rVV10 predicts that monoclinic TiSnHfSe6 (Cm, No. 8) has a ΔEf of -0.84 eV per atom.

optB86b-vdW predicts that trigonal AgCo2Ru (P3m1, No. 156) (P = 9 GPa) has a DOS within ~0.2 eV of EF of 0.917 states/eV per atom, a mean Fermi speed of 3.244 10⁵ m/s, a spin polarization near the Fermi level of -3.18 % and a largest atomic spin magnetic moment of 1.626 μ_B.

HSE06 gives tetragonal Li2Cs2SSe (P4mm, No. 99) a calculated E_gap of 3.50 eV.

MACE-MPA-0 (machine-learned potential) predicts that ZrRh2 (Fd-3m) has a ΔEf of -0.62 eV per atom.

PBEsol predicts that zinc-blende SiGe (F-43m) (+2.4% biaxial strain in the (111) plane) has an energy relative to the unstrained structure of 14.09 meV atom⁻¹ and a half-trace of the in-plane stress tensor (compression negative) of 4.243 GPa.

r2SCAN gives tetragonal SrBa3 (P4/mmm, No. 123) a mean Fermi speed of 2.757 10⁵ m/s, an isotropically averaged Drude plasma energy of 2.270 eV, an intraband plasma energy for polarisation parallel to the basal plane of 2.339 eV, an intraband plasma frequency ωp (E ∥ c) of 2.124 eV, a (ρλ)_avg over directions of 33.17 10⁻¹⁶ Ω m² and a bulk resistivity × MFP, basal plane of 31.19 10⁻¹⁶ Ω m².

OFR2 predicts that marcasite-type NiSe2 (Pnnm) has a DOS within ~0.2 eV of EF of 0.613 states/eV per atom.

r2SCAN predicts that orthorhombic Zn4BeSe3Te2 (Imm2, No. 44) has a calculated direct gap Eg,dir of 1.753 eV.

PET-OMAD-S (machine-learned potential) predicts that trigonal CGe3Si8 (P3m1, No. 156) has a compression modulus of 90 GPa.

HSEsol gives trigonal B2NP (P3m1, No. 156) a calculated direct gap Eg,dir of 1.886 eV, a directional harmonic mean hole mass ⟨1/mh*⟩⁻¹ of 0.311 mₑ, a G_VRH of 212.3 GPa, a VRH-averaged elastic modulus E of 491.9 GPa, a c11 of 511.2 GPa and a c12 of 95.04 GPa.

PBE0 predicts that trigonal SnTlYI6 (P312, No. 149) has an average volume per atom of 46.9 Å^3/atom.

OFR2 gives hexagonal NbTe (P-6m2, No. 187) an average volume per atom of 21.2 Å^3/atom.